gaseous Ti(OiPr)4, name: tetraisopropoxotitanium (TTIP)
functional: binary-encounter-Bethe (BEB) theory on G0W0 levels//ωB97X-D3(BJ)
remark: not checked against measurements
Maxwell-averaged electron ionisation rate coefficient ⟨σv⟩ at Te = 2 eV: 8.7e-16 m³/s
Maxwell-averaged electron ionisation rate coefficient ⟨σv⟩ at Te = 3 eV: 7.8e-15 m³/s
Maxwell-averaged electron ionisation rate coefficient ⟨σv⟩ at Te = 5 eV: 5.5e-14 m³/s
Maxwell-averaged electron ionisation rate coefficient ⟨σv⟩ at Te = 10 eV: 3e-13 m³/s

bare InP(110), band of the rock of CH3 bonded to Si (mixed with the antisymmetric Si-C stretch of CH3 bonded to Si; the 3rd highest in wavenumber of 4 such; 2 modes per cell) at the reacting site after the step SiMe3(NMe2) → SiMe3* + NMe2*, 1.5 nm² cell
functional: r2SCAN+rVV10
remark: the product may have lower forms
harmonic wavenumber of the lowest mode in the band: 753 1/cm
ω_harm (highest mode of the band): 758 1/cm

gaseous c-C3F6O, name: hexafluoropropylene oxide
functional: binary-encounter-Bethe (BEB) theory on G0W0 levels//ωB97X-D3(BJ)
remark: this method missed its lab check
peak electron-impact total ionization cross section (TICS): 12.3 Å²

amorphous In-Zn-O with In:Zn = 5:1, Zn atom (bonded to 4 O at 1.90 to 2.19 Å), defect-free, quenched sample 7
functional: r2SCAN
remark: such values missed their lab check; a learned potential made the glass
⁶⁷Zn C_Q: 29.1 MHz
EFG asymmetry parameter η: 0.41

hydroxylated α-Al2O3(0001), with 15.3 bridging OH per nm², reaction O-H* + TaF5 → O-TaF4* + HF (first ligand exchange), 1.37 nm² cell
functional: r2SCAN+rVV10
ε_HOMO of the starting slab relative to the vacuum level: -5.57 eV
position of the initial slab's lowest empty electronic state relative to E_vac: -0.59 eV
Δμ⊥ per cell (TS minus unreacted surface, positive toward vacuum): -1.21 e Å

ZrB2 (P6/mmm), Ge on B's site
functional: r2SCAN
remark: not checked against measurements; may not be converged with the cell's size
Ge impurity formation energy, referenced to bulk Ge and bulk B: 3.22 eV

Si(001)/SiO₂/HfO₂ stack, O atom (bonded to 1 Si at 1.58 Å and 1 Hf at 2.04 Å with an angle of 128°; 2.3 Å from the defect's centre; 0.3 Å into the amorphous HfO2 from the SiO2/HfO2 interface nearest the channel's upper face) at an O vacancy (charge +2; 0.1 Å into the amorphous SiO2 from the SiO2/HfO2 interface nearest the channel's upper face) in a stack
functional: HSE06
remark: one small model of the interface; includes a wider rearrangement of the stack
net charge on O from ground-state IAO population analysis: -0.87 e

amorphous Ga-Zn-O with Ga:Zn = 1:1, O atom (bonded to 2 Ga and 1 Zn; 2.04 Å from the defect) at an O vacancy (charge +2; the missing O was bonded to 2 Ga and 2 Zn; nearest metals Ga at 1.9 Å, Zn at 2.2 Å, Zn at 2.3 Å, Ga at 3.3 Å and Zn at 3.6 Å)
functional: LAK on r2SCAN geometries
remark: such values missed their lab check; a learned potential made the glass; includes a lasting rearrangement of the glass
¹⁷O QCC (C_Q): 5.75 MHz